Simulation summary

We ran vdW-DF-cx on Sn2MnTe4 (R-3m) and found that its net magnetic moment μ is 0.5 Bohr magnetons per atom.

We ran PBEsol on CsPrS2 (R-3m) and found that its net magnetic moment μ is 0.5 Bohr magnetons per atom.